Calculated properties

crystal  space group  system  method  remark  result
CoSi  P213  interstitial Co  r2SCAN + transition-state theory with r2SCAN vibrations  this method missed its lab check on diffusion in compounds  log10(D$_{defect}$ / cm² s⁻¹) at 300 °C -13.8
Al (aluminium)  Fm$\bar{3}$m  decohesion at a (111) layer of sulfur atoms substituting for aluminum, 3.63 S per nm² or 1 per 4 primitive cells of the plane, neutral cell, cut between atomic planes 2.30 Å apart  r2SCAN  -  normal traction T$_n$ at rigid opening δ = 2.2 Å 1.84 GPa
H2S adsorbed on diamond(111), with one H on each top C atom  -  coverage 1.14 per nm², intact  CCSD(T)-corrected RPA+rSE//r2SCAN+rVV10  not checked against measurements  energy of adsorption, negative when adsorption is favorable -0.13 eV
dissociative electron ionisation of an isolated BOF molecule into BO⁺, atomic fluorine and 2 outgoing electrons  -  -  CCSD(T)//ωB97X-D3(BJ)  not checked against measurements  thermodynamic energy threshold E$_{thr}$ at 0 K 19.86 eV
dissociative electron attachment to gas-phase Mo(C$_2$H$_4$)(CO)$_2$ producing Mo(C$_2$H$_4$)(CO)⁻ and CO  -  -  CCSD(T)//ωB97X-D3(BJ)  not checked against measurements; some of this molecule's thresholds have a large triples correction; a ground state's spin is unsure  thermodynamic energy threshold E$_{thr}$ at 0 K 1.12 eV
bare TiN(100)  -  reaction WCl5 → WCl4* + Cl* at a full inhibitor layer of acetylacetone (enol) (bound by Hacac → C5H7O2* + ½ H2; 3.4 per nm²), 1.78 nm² cell  r2SCAN+rVV10  -  net Bader charge of the reacting Ti atom at the TS 1.95 e; net Bader charge of the reacting W atom at the TS 1.98 e; net Bader charge of the reacting Cl atom at the TS -0.66 e
CsCl-type RhZn  -  -  r2SCAN+rVV10//rev-vdW-DF2  not checked against measurements  heat of formation at 298 K from harmonic phonons -0.432 eV per atom
SF$_4$(ads) on surface-fluorinated α-phase Al$_2$O$_3$(0001) with 15.3 bridging F per 100 Å²  -  coverage 0.73 per nm², intact  r2SCAN+rVV10  not checked against measurements  energy of adsorption, negative when adsorption is favorable -0.28 eV
the gas-phase reaction YBr2 → YBr + Br  -  -  ωB97M-V//PBE0-D3(BJ)  not checked against measurements  DH_298 (bond dissociation enthalpy) 403.7 kJ/mol; Gibbs free energy change of the reaction at 298 K and 1 bar 374 kJ/mol; Gibbs free energy change of the reaction at 500 K and 1 bar 353 kJ/mol; Gibbs free energy change of the reaction at 700 K and 1 bar 331 kJ/mol
amorphous In-Ga-Zn-O (In:Ga:Zn = 1:2:1)  -  O atom (bonded to 3 Ga; 3.96 Å from the defect) at interstitial H (charge +1; as a hydroxyl; nearest metals In at 2.7 Å, Ga at 2.9 Å, In at 2.9 Å, Ga at 3.2 Å and Ga at 3.3 Å)  r2SCAN  not checked against measurements; a learned potential made the glass; includes a lasting rearrangement of the glass; without the cell's charged background, about 0.2 eV higher per unit of positive charge; with the core hole its sign may differ  O 1s binding energy shift in the initial-state approximation, relative to the O mean in the pristine film 0.40 eV; initial-state ΔBE(O 1s) vs. the same atom without the defect 0.04 eV
the reaction CH2CHCCH* → CHCHCCH* + H* on Ru(10-11)  -  -  optB88-vdW//rev-vdW-DF2  the same calculation in rev-vdW-DF2 missed its lab check  E$_{TS}$ − E$_{IS}$, with the adsorbed reactant as initial state 0.33 eV; apparent activation energy relative to the gas-phase reactant -3.63 eV
CH$_2$-bridged OSG (SiCOH) with CH$_2$ at 25% of the bridging sites (modeled as Si$_{32}$C$_{16}$O$_{48}$H$_{32}$)  -  reaction Si-O + HBr → Si-Br + H-O of one molecule with one Si-O bond, at one 1.63 Å bond picked for a low transition state, with the attacked Si bonded to 3 O and 1 C, and the leaving O to 2 Si at an angle of 130° to the bond  rev-vdW-DF2 on r2SCAN+rVV10 geometries  barely checked against measurements; the glass is a bond-switching model; probably about 0.2 eV too low, to judge by coupled cluster on molecules; the attacked bond doesn't fully break  E$_{TS}$ (vs. free gas + empty glass) 0.75 eV; transition-state energy above the molecule's lowest state beside the bond 1.00 eV